First-principles data

When Ta$_2$MoCB$_2$ (Pm) is calculated with r²SCAN+D3(BJ), the N(E) within ~0.2 eV of E$_F$ is 0.320 states/eV per atom. When ScTaN$_2$O (Pmc2$_1$) is calculated with MACE-MPA-0 (machine-learned potential), the average volume per atom is 12.3 Å³/atom. We ran PBEsol on ordered CaSi$_{1.5}$Ge$_{0.5}$O$_5$ (P$\bar{1}$) and found that its orientationally averaged electronic relative permittivity ε$_r$,∞ is 3.430 and its n$_{avg}$ (long-wavelength limit, mean over directions) is 1.852. When Ag$_3$Co (I4/mmm) is calculated with LDA (VWN) (remark: not the ground state), the N(E) within ~0.2 eV of E$_F$ is 1.580 states/eV per atom, the mean magnitude of the group velocity on the Fermi surface is 1.734 10⁵ m/s, the degree of spin polarisation around E$_F$ is -82.03 % and the largest local magnetic moment (spin contribution) is 1.694 μ_B. We ran PET-MAD-S 1.6 (machine-learned potential) on Ca$_2$SrBr$_6$ (P$\bar{6}$2m) (remark: without LO-TO splitting) and found that its highest Γ-point phonon frequency is 176 1/cm. When MoPt$_4$ (I4/m) (biaxial ε$_∥$ = +0.5%, (001) plane) is calculated with HSE06 (remark: without LO-TO splitting), the highest Γ-point phonon frequency is 175 1/cm. When ordered Cd$_{0.25}$Zn$_{0.75}$S$_{0.75}$Se$_{0.25}$ (R3m) is calculated with WC (remark: doubtful: it includes the strain energy of another functional's geometry), the enthalpy of formation is -0.70 eV/atom. When ordered Zn$_{0.25}$Hg$_{0.75}$S (R3m) is calculated with BEEF-vdW, the average volume per atom is 25.9 Å³/atom. We ran mBEEF on Cd4SSeTe2 (Amm2) and found that its enthalpy of formation is -0.61 eV/atom. When ordered Sn$_{0.75}$Ge$_{0.25}$S$_2$ (P1) is calculated with r²SCAN, the computed E$_{gap}$ is 2.32 eV. We ran PET-OMAD-S+D3(BJ) (machine-learned potential) on CsScS$_2$ (P6$_3$/mmc) and found that its average volume per atom is 23.7 Å³/atom. We ran LDA on rhombohedral As$_2$Te$_3$ (+1.6% biaxial strain in (0001), no Poisson relaxation) and found that its computed E$_g$^dir is 0.150 eV. In the lab, unstrained As2Te3 (monoclinic, C2/m) shows a band gap of 1.0 eV (0 K). When K3RbCl4 (Cmmm) is calculated with HSE06, the computed E$_g$^dir is 6.325 eV. We ran PBEsol on KBaSrLa$_3$Ca$_6$ (I4mm) and found that its average volume per atom is 43.1 Å³/atom. When CaTlO$_6$Cl (P312) is calculated with PBEsol, the computed E$_g$^dir is 0.968 eV. When AuCuIn$_4$ (P4/mmm) is calculated with r²SCAN, the computed E$_{gap}$ is 0.00 eV.